First-principles data

Cu2ZnSnS4 [I-42m], Ru substituting for Cu, 1 in 8 / GGA-PBEsol (remark: doubtful: the moment doesn't fit the electron count, so bands are partly filled on this k-mesh) / theoretical energy gap between occupied and unoccupied states: 0.000 eV
TiSn4S9Se [P1, No. 1], neutral vacancy on the sulfur sublattice (site 5 of 9), 30-atom supercell / rVV10 / theoretical energy gap between occupied and unoccupied states: 0.000 eV
CsScS2 [R3m, No. 160], substitutional nitrogen impurity at the sulfur site (site 2 of 2), 1 in every 14 substituted / HSE (remark: doubtful: a missing or small moment may come from starting with too little spin, or none) / theoretical energy gap between occupied and unoccupied states: 0.000 eV
Cu4InSb [F-43m, No. 216] / HSE / theoretical energy gap between occupied and unoccupied states: 0.000 eV
WPbO4 [P2_13, No. 198], substitutional bismuth impurity at the tungsten site, 1 in every 4 substituted / HSE / theoretical energy gap between occupied and unoccupied states: 0.000 eV / net spin magnetic moment per cell: 1 μ_B / maximum site-projected spin moment: 0.254 μ_B
CdZn3O4 [Pmn21], Ag substituting for Cd, 1 in 4 / GGA-PBEsol (remark: doubtful: the moment doesn't fit the electron count, so bands are partly filled on this k-mesh) / theoretical energy gap between occupied and unoccupied states: 0.000 eV
InAl3P3As [R3m], neutral In-on-P antisite (next to 1 Al and 3 In), 32-atom cell / GGA-PBEsol / theoretical energy gap between occupied and unoccupied states: 0.000 eV
Cd7HgS6Te2 [P3m1] / vdW-DF-cx / theoretical energy gap between occupied and unoccupied states: 0.000 eV
Ag2RuBr6, neutral vacancy on the ruthenium sublattice in a sheet, 36-atom supercell / r²SCAN / theoretical energy gap between occupied and unoccupied states: 0.000 eV
CuBC4N4 [P-43m, No. 215], substitutional tantalum impurity at the copper site, 1 in every 4 substituted / evGW0@r2SCAN / theoretical energy gap between occupied and unoccupied states: 2.155 eV
defect stannite ZnGa2Se4 [I-42m, No. 121], neutral vacancy on the gallium sublattice, 35-atom supercell / PBE0-1/3 / theoretical energy gap between occupied and unoccupied states: 1.268 eV / net spin magnetic moment per cell: 3 μ_B / maximum site-projected spin moment: 0.432 μ_B
RuAl3 [P4_2/mnm, No. 136], substitutional indium impurity at the aluminum site (9-fold site), 1 in every 24 substituted / BEEF-vdW / theoretical energy gap between occupied and unoccupied states: 0.126 eV
tetragonal LaVO4 [I4_1/amd, No. 141], substitutional strontium impurity at the lanthanum site, 1 in every 6 substituted / DD-r2SCANH / theoretical energy gap between occupied and unoccupied states: 0.000 eV / net spin magnetic moment per cell: 1 μ_B / maximum site-projected spin moment: 0.173 μ_B
Cd5Hg3Se6Te2 [P1, No. 1], neutral vacancy on the cadmium sublattice (site 4 of 5), 32-atom supercell / AM05 / theoretical energy gap between occupied and unoccupied states: 0.000 eV
Sn8Si7C [Cm, No. 8] / GGA-PBEsol / theoretical energy gap between occupied and unoccupied states: 0.000 eV
CsRbCd2P2 [P-3m1, No. 164], neutral cadmium antisite on the phosphorus site, 24-atom supercell / r2SCAN+D4 (remark: doubtful: the moment doesn't fit the electron count, so bands are partly filled on this k-mesh) / theoretical energy gap between occupied and unoccupied states: 0.000 eV
In17BiAs18 [R3m, No. 160] / TM / theoretical energy gap between occupied and unoccupied states: 0.000 eV
Pt5S4Se5Te [P3m1], neutral S-on-Pt antisite (site 4 of 5), 45-atom cell / DFT-LDA / theoretical energy gap between occupied and unoccupied states: 0.000 eV
Sn4S3Se5 [P3m1], As substituting for Se (site 2 of 5), 1 in 15 / DSH / theoretical energy gap between occupied and unoccupied states: 0.000 eV
HgCrF6 [R-3, No. 148], substitutional zinc impurity at the mercury site, 1 in every 4 substituted / HSE / theoretical energy gap between occupied and unoccupied states: 2.797 eV / net spin magnetic moment per cell: 8 μ_B / maximum site-projected spin moment: 1.939 μ_B
Sn3Ge5Si6 [P1, No. 1], substitutional lead impurity at the tin site (next to 1 Ge, 1 Si and 2 Sn), 1 in every 6 substituted / HSE / theoretical energy gap between occupied and unoccupied states: 0.159 eV
In2Ga5As6Sb [Cm, No. 8], neutral hydrogen at an interstitial site, 42-atom supercell / GGA-PBEsol / theoretical energy gap between occupied and unoccupied states: 0.000 eV
RbMg4Sb3 [P4/mmm], neutral Sb vacancy (4-fold site), 32-atom cell / HISS / theoretical energy gap between occupied and unoccupied states: 0.000 eV / maximum site-projected spin moment: 0.083 μ_B
SrV3O7 [Pmmn, No. 59] / DSH / theoretical energy gap between occupied and unoccupied states: 5.997 eV / maximum site-projected spin moment: 0.837 μ_B
rutile SnO2 [P42/mnm], Na substituting for Sn, 25% Na / HSE / theoretical energy gap between occupied and unoccupied states: 0.396 eV / net spin magnetic moment per cell: 2.999 μ_B / maximum site-projected spin moment: 0.718 μ_B
Hf3Sn2S2Se8 [P-3m1, No. 164], neutral vacancy on the selenium sublattice (site 3 of 4), 45-atom supercell / r2SCAN+D3(BJ) (remark: doubtful: the moment doesn't fit the electron count, so bands are partly filled on this k-mesh) / theoretical energy gap between occupied and unoccupied states: 0.000 eV / theoretical largest gap near EF: 0.312 eV
B20 RuGe [P2_13, No. 198], substitutional beryllium impurity at the ruthenium site, doped with 12.5% beryllium / GGA-PBEsol / theoretical energy gap between occupied and unoccupied states: 0.000 eV
SnSi4C [P3m1, No. 156], substitutional boron impurity at the carbon site, 1 in every 4 substituted / GGA-PBEsol / theoretical energy gap between occupied and unoccupied states: 0.000 eV
pyrite-type PbO2 [Pa-3, No. 205], substitutional platinum impurity at the lead site, 1 in every 8 substituted / HSE03 / theoretical energy gap between occupied and unoccupied states: 0.044 eV
KNaEuNbO5 [P4/nmm, No. 129], substitutional tin impurity at the niobium site, 1 in every 4 substituted / HSE / theoretical energy gap between occupied and unoccupied states: 0.000 eV / net spin magnetic moment per cell: 23 μ_B / maximum site-projected spin moment: 5.917 μ_B
K3Na2I5 [Immm], S substituting for I (next to 4 K and 2 Na), 1 in 15 / GW (G0W0@r2SCAN) / theoretical energy gap between occupied and unoccupied states: 3.088 eV
Tl2HgGeBr6 [R3], Pb substituting for Tl (site 1 of 2), 1 in 6 / DD-RSH-CAM / theoretical energy gap between occupied and unoccupied states: 0.000 eV